Calculated properties

* NiSi grown by thermal ALD on Ni/Si-terminated NiSi(111) with sequential pulses of Ni(Me-AMD)2 and then SiH$_{3}$Cl, doses: 10 Pa for 2 s then 100 Pa for 10 s, with 5 s purges, Me-amd: N,N'-dimethylacetamidinate: a mean-field microkinetic model on optB88-vdW//rev-vdW-DF2 (worse than guessing on published processes) (remark: this model missed its lab check; growth from the precursor alone may be false; the precursor already loosens a ligand as it lands; the model has no sink for the precursor's carbon, so any that stays limits growth; unlimited, CVD-like growth from an endless supply of gas, off the film's composition, with solid C favoured) net Ni growth per cycle (300 °C) 1.7 atoms/nm²
* ALD cycle of NiCp(NO) then O$_{3}$ depositing Ni thermally on Ni(111), doses: 10 Pa for 2 s then 100 Pa for 10 s, with 5 s purges: a mean-field microkinetic model on r2SCAN+rVV10//rev-vdW-DF2 (worse than guessing on published processes) (remark: this model missed its lab check; the growth of metal is probably false, as such processes give oxides; the model has no sink for the precursor's carbon, so any that stays limits growth; saturation is unsure, as dense layers rebuild the surface; self-limited growth, with solid NiO favoured) net Ni growth per cycle (300 °C) 4.9 atoms/nm²